First-principles data

CeIrAl4Ga2 in P4/mmm, at 3 GPa; PBEsol; atomic volume: 18 Å3/atom
Cd2HgZn2Te5 in I-4m2, on the lattice of Mg2HgZn2Te5; PBEsol; bulk modulus B_0: 47 GPa
Hg5SSeTe3 in R3m; PBEsol; formation energy from the elements: -0.1 eV per atom
Pt5PbGe in P4/mmm; r2SCAN; elastic stiffness c33: 260.1 GPa; elastic stiffness c44: 55.61 GPa; Poisson's ratio (Voigt–Reuss–Hill average): 0.360; polycrystalline P-wave velocity: 3.938 km s⁻¹; speed of sound (shear waves, polycrystal): 1.840 km s⁻¹; θ_D from elastic constants: 240.4 K
MgPd2 in Pnma; LDA; density of states within about 0.4 eV of the Fermi energy: 0.385 states/eV per atom
K2Al3 in I4/mmm; PET-OMat-S (machine-learned potential); isotropic shear modulus μ (Hill approximation): 15.12 GPa; Hill Young's modulus E_H: 37.34 GPa; elastic stiffness c11: 70.31 GPa; elastic stiffness c12: 6.89 GPa; elastic stiffness c13: 9.67 GPa; elastic stiffness c33: 31.10 GPa
Fe2CoPd9 in P4/mmm, +6.75% shear strain between [001] and [100]; optPBE-vdW; density of states within about 0.4 eV of the Fermi energy: 1.129 states/eV per atom; spin polarization ratio near the Fermi energy: -52.25 %; maximum local spin moment: 3.186 μ_B
c-titanium disulfide; MS-PBEl; formation energy from the elements: -1.3 eV per atom; vs measured: TiS2 (A (low-temperature solid), P-3m1): formation enthalpy = -407.1 kJ/mol (298 K)